First-principles data

- NbC [Fm-3m], (211) surface, 15.6 Å slab, relaxed in the 1×1 cell, a cut that shares one atomic plane's atoms between the two sides, with C outermost on one side and Nb on the other: r²SCAN (remark: may depend on the slab's thickness; r2SCAN probably overstates the clean faces' magnetism) work function (on the side cut with C outermost) 4.81 eV, work function (on the side cut with Nb outermost) 3.94 eV
- cubic Mo (molybdenum) [Im-3m, no. 229], (833) face, unreconstructed (211) vicinal: LDA on rescaled PBEsol geometries (remark: not checked against measurements) work function 4.27 eV [experiment: Mo (Im-3m): work function 4.5 eV (polycrystal, Kelvin probe)]
- bare C54-TiSi2(001): rev-vdW-DF2 (remark: the thin slab distorts; the surface is metastable, as it has a lower form) work function 4.03 eV
- CuAl [C2/m], (110) surface, outer planes as cut: Cu/Al/Cu/Al at depths of 0.0/0.2/0.6/1.0 Å, axes: 12.1 × 4.1 × 6.9 Å: optB88-vdW//rev-vdW-DF2 (remark: not checked against measurements) work function 4.69 eV